## NH2/NH-terminated amorphous Si3N4 (4.3 NH2/nm², 4.3 NH/nm²), reaction Mo(PhEt)2 → Mo(PhEt)* + PhEt (Mo(PhEt)2 = bis(ethylbenzene)molybdenum) at a full inhibitor layer of acetylacetone (enol) (bound by Hacac + NH2* → C5H7O2* + NH3; 3.4 per nm²), less one molecule per cell,, cell footprint 1.16 nm²
optB88-vdW//r²SCAN+rVV10 results
remark: not checked against measurements; from a constrained structure, not a true saddle; its edge-sharing tetrahedra may be unusually reactive; one patch of a glass that a learned potential made; the slab has a lower form; the true top may be higher
apparent barrier (transition state vs. separated reactants): 2.08 eV
transition-state energy difference between the inhibited and uninhibited surfaces (inhibited − uninhibited, each at its best site): 1.58 eV